Simulation summary

At the PBEsol level, rhombohedral RuCo2Ni2 intermetallic (No. 166) (+0.8% biaxial strain parallel to (0001)) shows a density of states within about 0.2 eV of the Fermi energy of 1.234 states/eV per atom, a spin polarization near the Fermi level of -36.03 %, a maximum local spin moment of 1.716 Bohr magnetons, a total energy per atom referenced to zero strain of 2.359 meV atom⁻¹ and a mean in-plane stress (negative in compression) of 4.068 GPa.

According to HSE06, cubic V6AgNi intermetallic (No. 200) has a ΔE_f of 0.14 eV per atom.

At the LDA level, trigonal La2Zn3NiAl2 intermetallic (No. 156) (remark: doubtful: it includes the strain energy of another functional's geometry) shows a ΔE_f of -0.36 eV per atom.

According to revTPSS, tetragonal Mg2Y intermetallic (No. 139) has a density of states within about 0.2 eV of the Fermi energy of 0.968 states/eV per atom and an average band velocity magnitude at E_F of 4.158 10⁵ m/s.

According to r²SCAN+D3(BJ), monoclinic tantalum cadmium iodide (TaCdI4) (No. 12) (remark: doubtful: the cells may be in different spin or electronic states, so their differences needn't come from the stated change) has a mass per unit volume of 6.537 g/cm3, a ⟨d_NN⟩ of 2.837 Å and a mean distance between the tantalum site and the 6 closest atoms of 2.814 Å.

According to LDA, Pb3CGe2 (I-4m2) has a bulk modulus B_0 of 60 GPa.

At the r²SCAN level, cubic NaRa2O6Br (No. 225) (-0.5% biaxial strain parallel to (001)) (remark: without LO-TO splitting) shows a highest phonon wavenumber at q = 0 (without LO–TO splitting) of 628 cm-1.

According to r²SCAN+D3(BJ)-ATM, monoclinic Ba4Zn2SbAsBi2 (No. 8) (remark: doubtful: the gap is so narrow that the bands may be inverted) has a hole eff. mass (directional harmonic avg.) of 0.169 m_e.

At the HISS level, monoclinic mercury indium aluminum bromide (Hg2InAlBr4) (No. 8) shows a calculated energy gap of 1.39 eV.

At the HSE06 level, monoclinic In2Ga4SbP5 (No. 8) shows a calculated energy gap of 0.56 eV.

According to vdW-DF-cx, orthorhombic YAgSSe (No. 35) (+2.25% uniaxial deformation along [010], cell otherwise fixed) has a total energy per atom referenced to zero strain of 4.071 meV atom⁻¹ and a uniaxial normal stress (compression negative) of 2.536 GPa.

According to PBEsol, cubic lanthanum yttrium phosphide (LaY3P4) (No. 221) has a calculated energy gap of 0.00 eV.

According to TPSS, niobium indium carbide MAX phase (No. 194) has a density of states within about 0.2 eV of the Fermi energy of 0.454 states/eV per atom.

At the vdW-DF3-opt2 level, monoclinic scandium aluminum gallium nitride (Sc2AlGaN4) (No. 12) shows a calculated energy gap of 1.16 eV.

At the r²SCAN+rVV10 level, TiVN (P4/nmm) shows a ΔE_f of -1.41 eV per atom.

At the r²SCAN+SOC level, orthorhombic Sr4Ir2Pt2CN3 (No. 69) shows an atomic volume of 18.9 A^3/atom.